Be-doped rock-salt MgO (2 Be replacing Mg in 16 formula units), one quasi-random cell, (111) film at 0% biaxial strain, space group Cm, pseudocubic axes a ≤ b ≤ c | PBEsol on r2SCAN+rVV10 geometries (remark: not checked against measurements) | average Born effective charge of Be along the a axis 1.93 e | average Born effective charge of Be along the b axis 1.93 e | mean Born effective charge Z*$_{cc}$ of Be 1.98 e | average Born effective charge of Mg along the a axis 1.97 e | average Born effective charge of Mg along the b axis 1.97 e | mean Born effective charge Z*$_{cc}$ of Mg 1.96 e